Crystal & Case & Method & Remark & Result \\
\hline
(010) 180° domain wall in orthorhombic Pca21 ZrO$_2$ & same tetragonal pattern in both domains, half-unit-cell polar-layer offset, 0% strain along a and +3% along b, both perpendicular to the polarization & r2SCAN meta-GGA & not checked against measurements & DW energy 208.6 mJ/m²; domain-wall migration barrier for a one-step shift of the whole wall, with O staying in its cation tetrahedron 52.2 mJ/m²; polarization discontinuity across the wall, O retained in its cation tetrahedron 92.8 μC cm⁻² \\
tetragonal BaTiO$_3$ with a 180° domain wall parallel to (100) & at -1.5% biaxial strain perpendicular to the polar axis & r2SCAN meta-GGA & not checked against measurements & DW energy 22.5 mJ/m²; ΔP across the domain wall 97.2 μC cm⁻² \\
the 180° domain wall on (100) in polar orthorhombic (Pca21) Hf0.5Zr0.5O2 & with the tetragonal pattern reversed and the polar layers in register, cations ordered in planes that alternate along c, at +2% biaxial strain across the polar axis & r2SCAN meta-GGA & not checked against measurements & DW energy 361.3 mJ/m²; barrier for the whole domain wall to move one step, with oxygen crossing the cation plane 28.3 mJ/m²; ΔP$_{wall}$, oxygen crossing the cation plane 145.3 μC cm⁻² \\
180° domain wall on the (10-10) plane in wurtzite Ga$_{0.833}$Y$_{0.167}$N & zigzag IDB*, single disorder realization, 216 sites & LDA on r2SCAN+rVV10 geometries & not checked against measurements & DW energy 244 mJ/m²; mean energy barrier for one-step propagation of a planar domain wall 465 mJ/m² \\
180° domain wall on the (21-30) plane in wurtzite Al$_{0.250}$Ga$_{0.750}$N & IDB* with kinks 2.5 u.c. apart, migration step = shift of the existing kinks, one random sample, N = 216 sites & PBEsol on r2SCAN+rVV10 geometries & not checked against measurements & DW energy 350 mJ/m² \\
180° domain wall on the (11-20) plane in wurtzite ZnO & {11-20} inversion domain boundary, biaxially strained by +4% in the plane normal to [0001] & LDA on r2SCAN+rVV10 geometries & not checked against measurements & DW energy 156.6 mJ/m²; Peierls energy barrier for one-step translation of the whole domain wall 74.4 mJ/m² \\
the 180° domain wall on (11-20) in wurtzite Zn0.917Be0.083O & the armchair inversion boundary, one random arrangement of 240 sites & r2SCAN+rVV10 & not checked against measurements & DW energy 218 mJ/m²; mean energy barrier for one-step propagation of a planar domain wall 137 mJ/m² \\
180° domain wall on the (10-10) plane in wurtzite Al$_{0.917}$Lu$_{0.083}$N & zigzag IDB*, single disorder realization, 216 sites & r2SCAN on r2SCAN+rVV10 geometries & not checked against measurements & DW energy 197 mJ/m²; mean energy barrier for one-step propagation of a planar domain wall 526 mJ/m² \\
180° domain wall on the (31-40) plane in wurtzite AlN & IDB*, kink density 1 per 3.5 cells, wall displacement via kink migration, ε$_{xx}$ = ε$_{yy}$ = -3% with z along the polar axis & HSE06 on r2SCAN+rVV10 geometries & not checked against measurements & DW energy 315.8 mJ/m²; Peierls energy barrier for one-step translation of the whole domain wall 199.2 mJ/m² \\
(010) 180° domain wall in orthorhombic Pca21 HfO$_2$ & with the tetragonal pattern reversed and the polar layers in register, which is locally Pbca, strained across the polar axis by -3% along a and 0% along b & HSE06 on r2SCAN+rVV10 geometries & not checked against measurements & DW energy -45.3 mJ/m²; domain-wall migration barrier for a one-step shift of the whole wall, with O staying in its cation tetrahedron 423.7 mJ/m² \\
180° domain wall on the (21-30) plane in wurtzite InN & IDB*, kink density 1 per 2.5 cells, wall displacement via kink migration, ε$_{xx}$ = ε$_{yy}$ = -4% with z along the polar axis & HSE06 on r2SCAN+rVV10 geometries & not checked against measurements & DW energy 280.8 mJ/m²; Peierls energy barrier for one-step translation of the whole domain wall 214.1 mJ/m² \\
180° domain wall on the (11-20) plane in wurtzite Zn$_{0.667}$Mg$_{0.333}$O & a-plane (armchair) inversion domain boundary, one random occupation of 240 lattice sites & PBEsol on r2SCAN+rVV10 geometries & not checked against measurements & DW energy 177 mJ/m²; mean energy barrier for one-step propagation of a planar domain wall 114 mJ/m² \\
180° domain wall on the (11-20) plane in wurtzite Al$_{0.958}$Sc$_{0.042}$N & a-plane (armchair) inversion domain boundary, one random occupation of 240 lattice sites & LDA on r2SCAN+rVV10 geometries & not checked against measurements & DW energy 291 mJ/m²; mean energy barrier for one-step propagation of a planar domain wall 281 mJ/m² \\
180° domain wall on the (10-10) plane in wurtzite CuI & m-plane IDB*, +3% basal-plane biaxial strain & GGA-PBEsol & not checked against measurements & DW energy 37.7 mJ/m²; Peierls energy barrier for one-step translation of the whole domain wall 119.2 mJ/m²; ΔP across the domain wall 50.2 μC cm⁻² \\
180° domain wall on the (10-10) plane in wurtzite GaN & m-plane IDB*, -1% basal-plane biaxial strain & r2SCAN meta-GGA & not checked against measurements & DW energy 341.2 mJ/m²; Peierls energy barrier for one-step translation of the whole domain wall 596.5 mJ/m²; ΔP across the domain wall 275.1 μC cm⁻² \\
180° domain wall on the (11-20) plane in wurtzite Al$_{0.625}$Sc$_{0.375}$N & a-plane (armchair) inversion domain boundary, one random occupation of 240 lattice sites & HSE06 on r2SCAN+rVV10 geometries & not checked against measurements & DW energy 188 mJ/m²; mean energy barrier for one-step propagation of a planar domain wall 147 mJ/m² \\